Calculated properties

clean (111)-oriented platinum surface, one impact of a neutral 4 eV Xe atom, incident at 45° from the normal, on a line that passes 0.88 Å from Pt at the top and 1.29 Å from Pt at the top, slab at 0 K by r2SCAN molecular dynamics (remark: not checked against measurements; one trajectory, not a mean) -> exit energy of the reflected Xe 2.11 eV, percentage of initial kinetic energy retained by the reflected xenon 52.7 %, exit angle of the scattered Xe from the surface normal 45 deg, total scattering angle of reflected Xe with respect to the incident beam direction 90 deg